First-principles data

Crystal; Space group; Case; expt.; Theory; Remark; EA [eV]
Sr₂ZnO₂I₂; I4/mmm, no. 139; free-standing 2D crystal, 2 layers; -; r²SCAN+D4; -; 3.37
NaSO₂Br; P2₁/m, no. 11; (010) surface plane, 11.0 Å film; -; LDA; -; 4.96
In₃As₂Sb; Cmc2₁, no. 36; (110) surface plane, 13.0 Å film; -; LDA; -; 4.46
Zn5SSe2Te2; I-4m2; (100) surface, 6.1 Å film; -; LDA; -; 3.83
SiSn; P4₃22, no. 95; (110) surface plane, 8.5 Å film, hydrogen-capped; -; MS1; -; 3.57
W₂Mo₃S₁₀; Cm, no. 8; free-standing 2D crystal, 2 layers; -; rVV10; doubtful; 4.43
ScPoBr; Pmmn; sheet, 2 layers; -; rVV10; -; 4.62
Bi₂SeO₆; Ccce, no. 68; (110) surface plane, 8.0 Å film; -; HISS+SOC; -; 3.84
K₃H₂F; Immm, no. 71; (100) surface plane, 5.8 Å film; -; PBEsol; -; 0.80
SnTeS₄; P2/m, no. 10; free-standing 2D crystal, 2 layers; -; r²SCAN+D3(BJ); -; 5.14
Na₂CdSiSe₄; I-42m, no. 121; (001) surface plane, 9.9 Å film; -; HISS; -; 5.41
Sr2AuSb; Fm-3m; (110) surface, 5.5 Å film; -; HSE06; -; 2.53
BeHg₂Te₃; Cmc2₁, no. 36; (100) surface plane, 6.5 Å film; -; HISS; -; 3.48
CdZn₃Se₂Te₂; R3m, no. 160; (11-20) surface plane, 6.3 Å film; -; vdW-DF3-opt1; -; 4.06
MgHgS2; Pna21; (100) surface, 3.5 Å film; -; TASK; -; 2.74
LiVF6; C2/m; (010) surface, 10.8 Å film; -; HSE06; -; 6.53
AgGaP₂Se₆; P-31c, no. 163; free-standing 2D crystal, 2 layers; -; r²SCAN+D3(BJ); -; 4.51
TlCdBr3; Pnma; (001) surface, 7.6 Å film; -; HISS; -; 2.69
gamma-CuI; -; (110) surface plane, 10.5 Å film; CuI (F-43m): electron affinity 3 eV; BLYP; -; 2.78
Ra₂GeO₄; I4/mmm, no. 139; (001) surface plane, 6.7 Å film; -; r²SCAN+D3(BJ); -; 0.69
ZrPtSSe3; -; Sn substituting for Zr in a sheet, 1 in 6; -; HISS+SOC; doubtful; 4.61
MgPb2S2Se; P-3m1; (11-20) surface, 8.1 Å film; -; HISS; -; 3.01
BiTe₂Br₄; P-1, no. 2; free-standing 2D crystal, 2 layers; -; LDA; -; 5.63
WMoS₃Se; -; free-standing 2D crystal; -; rev-vdW-DF2; doubtful; 4.01